Computed values

Sb8Te3 (C2/m, monoclinic), neutral Sb monovacancy (site 2 of 4), simulation box of 33 atoms by rVV10 -> D(E) averaged from about 0.4 eV below to about 0.4 eV above E_F 0.325 states/eV per atom
Ag2GaInTe4 (I-42m, tetragonal) by PET-OMat-S (machine-learned potential) -> bulk elastic modulus 38 GPa
HfZr3Ta2W2Si4 (Pm) by MACE-MPA-0 (machine-learned potential) -> G_VRH 107.1 GPa, VRH Young's modulus 271.2 GPa, highest zone-center phonon frequency of the computed cell 373.1 1/cm, ΔE_mix vs. Pmn21 Hf2TaWSi2 and Pmn21 Zr2TaWSi2 0.106 meV/atom, Poisson's ratio ν_H in the Hill approximation 0.266, polycrystalline longitudinal sound velocity 5.688 km s⁻¹
Cu4Si2Ti3 (P-62m, hexagonal), (10-10) facet, 20.9 Å thick by LDA (remark: doubtful: it includes the strain energy of another functional's geometry) -> surface energy γ 2.53 J/m²
CoGeW (P-62m, hexagonal), (10-10) facet, 20.7 Å thick by HSE06 (remark: doubtful: it includes the strain energy of another functional's geometry) -> surface energy γ 2.04 J/m²
BaSr3SeTe3 (Amm2) by PET-OMAD-S (machine-learned potential) -> formation energy -1.81 eV per atom
C3Nb2V2 (C2/m, monoclinic) by HSE06 (remark: doubtful: it includes the strain energy of another functional's geometry) -> formation energy -0.73 eV per atom
CdHg5SeTe5 (P1, triclinic), neutral Te monovacancy (site 5 of 5), 24-atom cell, chemical potentials of the pure elements by PBEsol+D3(BJ) (remark: doubtful: it includes the strain energy of another functional's geometry) -> defect formation enthalpy ΔH_f 1.66 eV
Ba3SrTa2O9 (P-3m1), S substituting for O (6-fold site), 1 in 27 by MACE-MPA-0 (machine-learned potential) -> substitution energy 3.15 eV
F6FeLiRa (P312, trigonal) by HISS -> max. atomic spin moment m_s 4.318 μB
AgCuHfRb2Te4 (C222, orthorhombic) by PET-OMat-S (machine-learned potential) -> formation energy -0.75 eV per atom
NTaV2 (C2/m, monoclinic), (010) facet, 8.7 Å thick by r2SCAN -> D(E) averaged from about 0.2 eV below to about 0.2 eV above E_F 0.662 states/eV per atom
TaNb2WC3 (R3m), neutral W-on-Ta antisite, 28-atom cell by PBEsol -> D(E) averaged from about 0.4 eV below to about 0.4 eV above E_F 0.430 states/eV per atom
La2Mg4PdPt (Amm2, orthorhombic) by WC (remark: doubtful: it includes the strain energy of another functional's geometry) -> formation energy -0.59 eV per atom
Ag6AlIn (R-3, rhombohedral), neutral In antisite on the Al site, simulation box of 32 atoms by HISS -> D(E) averaged from about 0.4 eV below to about 0.4 eV above E_F 0.226 states/eV per atom
Ti2Ag3 (P4/nmm), (110) surface, 7.1 Å film by PBEsol -> surface energy γ 1.59 J/m²
AlCa2Ge3Zn4 (P-4m2, tetragonal), Ga substituting for Ge (5-fold site), site fraction 1/12 by HSE06 -> D(E) averaged from about 0.4 eV below to about 0.4 eV above E_F 0.167 states/eV per atom
AlCu2Y3 (P4/mmm, tetragonal), (110) facet, 9.7 Å thick by HSE06 -> D(E) averaged from about 0.2 eV below to about 0.2 eV above E_F 0.627 states/eV per atom
Ag2FeLa5 (Pbam, orthorhombic) by PET-OMat-S (machine-learned potential) -> bulk elastic modulus 35 GPa
As3Cd2Ge2P (C2, monoclinic), Si substituting for As (site 1 of 2), site fraction 1/12 by r2SCAN (remark: doubtful: the moment doesn't fit the electron count, so bands are partly filled on this k-mesh) -> net magnetic moment of the simulation cell (spin only) 0.889 μB, max. atomic spin moment m_s 0.152 μB
TaTi (Cmmm, orthorhombic), (100) facet, 9.3 Å thick by r2SCAN (remark: doubtful: the cells may differ in a second way, such as a distortion that only some of them made, so their differences needn't come from the stated change) -> D(E) averaged from about 0.2 eV below to about 0.2 eV above E_F 1.537 states/eV per atom
Ag4CuIn3 (P3m1), (11-20) surface, 4.6 Å film by SevenNet-0 (machine-learned potential) -> surface energy γ 0.51 J/m²
B8NbV7 (C2, monoclinic) by r2SCAN+D3(BJ) -> D(E) averaged from about 0.4 eV below to about 0.4 eV above E_F 0.340 states/eV per atom
C4HfMoZr2 (C2/m, monoclinic), (010) facet, 8.1 Å thick by HSE06 -> theoretical energy band gap 0.00 eV